DFT results

Crystal & Space group & Case & Theory & Remark & Result \\
\hline
AgCuHgSiSe$_{4}$ & #82 & Rh$_{\mathrm{Si}}$ center & the study of a defect (r2SCAN, against HSE06's band edges) & - & defect's formation energy in mid-gap, under the growth that favours it 1.63 eV \\
Y$_{3}$SbTe$_{2}$ & #12 & - & r2SCAN+rVV10 & - & energy of formation -1.54 eV/atom \\
Ce$_{2}$Cu$_{2}$Zn & #12 & - & r2SCAN & the magnetic order is undecided & net moment 0.45 μB/atom \\
ZnBeGe$_{2}$N$_{4}$ & #82 & - & RPA on RPBE's orbitals, for r2SCAN's lowest face & - & surface energy by the RPA 2.24 J/m² \\